Formula & System & Method & Remark & Smallest bond length d(O–O) [angstrom] & d_max(O–O) [angstrom] & Δz above the uppermost heavy atom of the adsorbate-free surface [angstrom] \\
\hline
α-cristobalite SiO2(101) with 4.9 single silanols per nm² & O atom (in C3H9O4Si; bonded to 2 O) of the adsorbed product of the step O-SiHMe(OEt)* + O3 → O-SiH(OEt)(OOOMe)* (earlier: SiHMe(OEt)2 binds at O-H and loses OEt as EtOH), coverage 0.61 per nm² & r2SCAN+rVV10 & the product may have lower forms & 1.40 & 1.49 & 2.1 \\